Simulation summary

[PBE0-D3(BJ)//ωB97X-D3(BJ)] dissociative ionization of gaseous TeO3 into TeO2 + O⁺ + 2 e⁻ by electron impact (remark: not checked against measurements): Eth (thermochemical, 0 K) = 15.59 eV
[r2SCAN-D4//ωB97X-D3(BJ)] gas-phase dissociative ionization e⁻ + Mo(iPr)Cl5 → Mo(iPr)Cl4 + Cl⁺ + 2 e⁻ (remark: not checked against measurements): Eth (thermochemical, 0 K) = 14.76 eV
[B2GP-PLYP-D3(BJ)//ωB97X-D3(BJ)] dissociative electron attachment to gas-phase AlH(CF3) yielding H⁻ and Al(CF3) (remark: not checked against measurements): Eth (thermochemical, 0 K) = 1.33 eV
[B2GP-PLYP-D3(BJ)//ωB97X-D3(BJ)] the gas-phase dissociative ionization e⁻ + Li(OAc) → Li + OAc⁺ (rearranged) + 2 e⁻ (remark: not checked against measurements): Eth (thermochemical, 0 K) = 12.75 eV
[B2GP-PLYP-D3(BJ)//ωB97X-D3(BJ)] gas-phase dissociative electron attachment e⁻ + Ge(OH)(hfac) → Ge(hfac)⁻ + OH, hfac: hexafluoroacetylacetonato (remark: not checked against measurements; a ground state's spin is unsure): Eth (thermochemical, 0 K) = 2.30 eV
[B2GP-PLYP-D3(BJ)//ωB97X-D3(BJ)] electron-impact fragmentation of SeO3 gas into the cation SeO2⁺ and the atomic anion O⁻ (remark: not checked against measurements): Eth (thermochemical, 0 K) = 12.37 eV
[ωB97M-V//ωB97X-D3(BJ)] gas-phase dissociative ionization e⁻ + InCl2(OtBu) → InCl(OtBu) + Cl⁺ + 2 e⁻ (remark: not checked against measurements): Eth (thermochemical, 0 K) = 16.75 eV
[B2GP-PLYP-D3(BJ)//ωB97X-D3(BJ)] electron-impact fragmentation of SnOF gas into the cation SnF⁺ and the atomic anion O⁻ (remark: not checked against measurements): Eth (thermochemical, 0 K) = 9.20 eV
[ωB97M-V//ωB97X-D3(BJ)] dissociative electron capture by gaseous SiHCl2 to give SiCl2⁻ and atomic hydrogen (remark: not checked against measurements): Eth (thermochemical, 0 K) = 0.77 eV
[PBE0-D3(BJ)//ωB97X-D3(BJ)] gas-phase dissociative ionization e⁻ + SiH2(py) → SiH2⁺ + pyridine + 2 e⁻, py: pyridine (remark: not checked against measurements): Eth (thermochemical, 0 K) = 10.38 eV
[B2GP-PLYP-D3(BJ)//ωB97X-D3(BJ)] gas-phase DEA channel Ru(C2H4)(CO)2 + e⁻ → Ru(C2H4)(CO)⁻ + CO (remark: not checked against measurements; spin-contaminated): Eth (thermochemical, 0 K) = 0.90 eV
[r2SCAN-D4//ωB97X-D3(BJ)] gas-phase dissociative ionization e⁻ + TiMe3 → TiMe2 + CH3⁺ + 2 e⁻ (remark: not checked against measurements): Eth (thermochemical, 0 K) = 12.79 eV
[CCSD(T)//ωB97X-D3(BJ)] the gas-phase dissociative ionization e⁻ + BCl3(PH3) → BCl2(PH3)⁺ + Cl + 2 e⁻ (remark: not checked against measurements): Eth (thermochemical, 0 K) = 10.56 eV
[ωB97M-V//ωB97X-D3(BJ)] the gas-phase ion-pair formation e⁻ + AlH(NMe2) → AlH⁺ + NMe2⁻ + e⁻ (remark: not checked against measurements): Eth (thermochemical, 0 K) = 10.04 eV
[ωB97M-V//ωB97X-D3(BJ)] gas-phase dissociative ionization e⁻ + TaCl(NMe2) → TaCl + NMe2⁺ + 2 e⁻ (remark: not checked against measurements; a ground state's spin is unsure; spin-contaminated; the ion is taken intact, though it has a lower isomer): Eth (thermochemical, 0 K) = 13.00 eV
[B2GP-PLYP-D3(BJ)//ωB97X-D3(BJ)] dissociative electron attachment to gas-phase PH2(NH2) forming NH2⁻ and PH2 (remark: not checked against measurements): Eth (thermochemical, 0 K) = 2.49 eV